MgCdZnS3(10-10) surface in P63mc, slab thickness = 10.3 Å
functional: HSE03
electron affinity (EA): 3.91 eV

D019 Fe3Ga in P63/mmc, Ni substituting for Fe, 1 in 18
functional: optPBE-vdW
remark: doubtful: it includes the strain energy of another functional's geometry
substitutional energy: -0.13 eV

NaPbIrH6 in F-43m, Mn on the Ir site (Mn_{Ir}), 1 out of 4
functional: r2SCAN
lattice parameter along the a axis: 7.394 Å
mean distance between the dopant and its 6 nearest neighbours: 1.646 Å
per-atom volume change ΔV/V_0: -1.495 %

FeF2 in C2/m, (110) surface, 9.2 Å film
functional: WC
remark: not the ground state
valence band maximum below the vacuum level: 4.43 eV

CaHfIr in P4/nmm, Nb on the Hf site (Nb_{Hf}), 1 out of 8
functional: AM05
remark: doubtful: it includes the strain energy of another functional's geometry
substitutional energy: 0.87 eV

Be2BO3F in R-3c, Si on the B site (Si_{B}), 1 out of 6
functional: HSE06
lattice parameter along the a axis: 4.462 Å
cell length c: 24.97 Å
mean distance between the dopant and its 3 nearest neighbours: 1.623 Å
per-atom volume change ΔV/V_0: 1.214 %

Ni2CuAl2 in R3m
functional: PBEsol
electronic DOS in a window of about ±0.4 eV centered on the Fermi energy: 0.557 states/eV per atom

Sc2IrNi3 in R-3m
functional: PBEsol
c33: 307.2 GPa
c44: 71.84 GPa
Poisson's ratio (Hill): 0.320
longitudinal sound speed in the polycrystalline material: 5.531 km/s
polycrystalline transverse sound velocity: 2.844 km/s
Debye temperature from elastic constants: 393.9 K